RPBE ΔSCF on r2SCAN+rVV10 geometries gives a surface Ir atom (bonded to 9 Ir, and to C of the adsorbate; 1.2 Å below the adsorbate-free surface's top heavy atom; one of 2 alike) beside intact adsorbed C2H2 on (111) surface of iridium with 25% of its fcc hollows occupied by oxygen in a 2×2 superstructure (θ = 0.98 nm⁻²) (remark: a bond of the surface opens) a core-level Ir 4f7/2 binding energy (from the Fermi level, calibrated to one measured line) of 60.43 eV and a core-level Ir 4f7/2 binding-energy shift (relative to the substrate's own line) of -0.38 eV.
r²SCAN predicts that an O atom (bonded to 3 Ga at 1.87 to 1.97 Å) in a-InGaO (In:Ga = 1:2) (no defects, quench #8) (remark: such values missed their lab check; a learned potential made the glass) has a quadrupole coupling C_Q of ¹⁷O of 6.48 MHz and a field-gradient asymmetry η of 0.14.
binary-encounter-Bethe (BEB) theory on G0W0 levels//ωB97X-D3(BJ) gives gaseous SiHF2Br (name: bromodifluorosilane) (remark: not checked against measurements) an electron-impact ionization rate coefficient (Maxwellian electrons, kT = 2 eV) of 1.1e-16 m³/s, an electron-impact ionization rate coefficient (Maxwellian electrons, kT = 3 eV) of 1.1e-15 m³/s, an electron-impact ionization rate coefficient (Maxwellian electrons, kT = 5 eV) of 8.9e-15 m³/s and an electron-impact ionization rate coefficient (Maxwellian electrons, kT = 10 eV) of 5.3e-14 m³/s.
HSE06-D3(BJ)//r2SCAN+rVV10 predicts that the etch step (*Si)2(*SiH)GeH → the surface without it + GeH2(g) (GeH2 leaving, with its neighbour's H) on Si0.5Ge0.5(100)-(2×1), with one H on each dimer atom (at the Ge that starts bonded to H at 1.54, Si at 2.40, Si at 2.41 and Si at 2.44 Å, whose 2.41 Å bond breaks, whose 2.40 Å bond breaks, whose 2.44 Å bond breaks, 1.22 nm² cell) (remark: r2SCAN+rVV10 missed its lab check on barriers; for the first to leave a perfect terrace; one random arrangement of the alloy; other bonds change too; the products lie above the transition state; the saddle covers only part of the step) has an overall barrier (largest rise from any state to a later one, desorption included) of 5.97 eV.